r²SCAN run on Zn20Rh2U (#227) finished: local magnetic moment on U = 2.35 μ_B, local magnetic moment on Rh = -0.04 μ_B
r²SCAN+rVV10 run on ZrCe2Rb3S6 (#12) finished: local magnetic moment on Ce = 1.05 μ_B, local magnetic moment on Zr = 0.34 μ_B
r²SCAN run on BeEuH4 (#62) finished: local magnetic moment on Eu = 6.65 μ_B
r²SCAN run on V2YbK3O8 (#164) finished: local magnetic moment on Yb = 0.94 μ_B
r²SCAN run on Ni9Hf2Ca (#166) finished: local magnetic moment on Hf = -0.06 μ_B
r²SCAN+U run on NbUCaO6 (#163) finished: local magnetic moment on U = 0.90 μ_B
r²SCAN run on ZnPdTi (#189) finished: local magnetic moment on Ti = 0.51 μ_B
r²SCAN run on Zn2LaSr (#123) finished: local magnetic moment on La = 0.11 μ_B
r²SCAN+rVV10 run on nickel perchlorate (Ni(ClO4)2) (#148) finished: local magnetic moment on Ni = 1.69 μ_B
r²SCAN run on Ni9Zr2Sc (#166) finished: local magnetic moment on Sc = -0.03 μ_B, local magnetic moment on Zr = -0.04 μ_B
r²SCAN run on AlAgLa4 (#123) finished: local magnetic moment on Ag = -0.04 μ_B, local magnetic moment on Al = -0.04 μ_B
r²SCAN+U run on K3Mn4F12 (Im-3m) finished: local magnetic moment on Mn = 4.08 μ_B, local magnetic moment on F = 0.04 μ_B
r²SCAN run on CoMnAs2 (#58) finished: local magnetic moment on Mn = 3.42 μ_B, local magnetic moment on Co = 1.20 μ_B, local magnetic moment on As = -0.15 μ_B
r²SCAN+rVV10 run on ZrPu2Tl3S6 (#12) finished: local magnetic moment on Pu = 4.89 μ_B, local magnetic moment on Zr = 0.19 μ_B
r²SCAN+rVV10 run on NpNa3Cl6 (#148) finished: local magnetic moment on Np = 3.69 μ_B
r²SCAN run on FeRuPtGa (F-43m) finished: local magnetic moment on Fe = 3.33 μ_B, local magnetic moment on Ru = 0.93 μ_B, local magnetic moment on Pt = 0.28 μ_B